Computed values

Within HSEsol, the (11-20) surface of Mg3P2 [P-3m1] (8.3 Å film) is found to have an electron affinity of 3.18 eV.
Within DFT (r2SCAN), AlGaS3(100) [C2/m] (22.7 Å thick film) is found to have an electron affinity of 5.28 eV.
ilmenite-type cadmium metastannate(0001) (15.0 Å thick film) was studied in DFT-PBEsol, where its electron affinity equals 4.94 eV.
A sheet of CdCl2 [R-3m] (2 layers) was studied in r2SCAN+D4, where its electron affinity equals 3.90 eV.
AlN2Sc(001) [I4_1/amd] (6.3 Å thick film) was studied in DFT-PBE, where its electron affinity equals 2.18 eV.
The (001) surface plane of high-temperature clinoenstatite (magnesium metasilicate) [C2/c] (9.8 Å thick film) was studied in HSE06@PBE, where its electron affinity equals 2.66 eV.
The (010) surface of InGa3P2As2 [Cm] (8.0 Å film) was studied in DFT-PBEsol, where its electron affinity equals 4.07 eV.
A nanosheet of Ge5P6Si was studied in DFT-PBEsol, where its electron affinity equals 4.07 eV.
AsIMg2(11-20) [R3m] (6.6 Å thick film) was studied in DFT-PBEsol, where its electron affinity equals 3.56 eV.
A Zr dopant on a Hf site (ZrHf) in a sheet of hafnium chloronitride (HfNCl) (substituted fraction x = 1/8) was studied in DFT (LDA), where its electron affinity equals 4.81 eV.
A thin (110)-oriented layer of CuO2Zn (thickness ≈ 8 Å, indexed as {110} in the underlying tetragonal cell, Pb substituted for the outermost Cu) was studied in DFT (r2SCAN), where its electron affinity equals 4.42 eV.
C2SiSn(11-20) [P3m1] (8.4 Å thick film) was studied in PBE+D3(BJ), where its electron affinity equals 4.33 eV.